{"formula": "Sn2GeN4", "sg": "No. 74", "xc": "r2SCAN meta-GGA", "remark": "doubtful: two programs disagree under PBEsol", "ΔH_mix relative to Ge3N4 (Fd-3m) and Sn3N4 (Fd-3m) [meV per atom]": 56.64}